Computed values

In-deficient site (V_In) with 3 H added, close to the a-HfO2/a-In2O3 interface (a-In2O3 side of interface 1, d = 3.0 Å) was studied in HSE06 (remark: one site in one model; shallow levels aren't counted; includes a wider rearrangement of the stack), where its stable charge with the Fermi level at the VBM of amorphous In2O3 equals 6 e and its stable charge with the Fermi level at the CBM of amorphous In2O3 equals 0.00 e.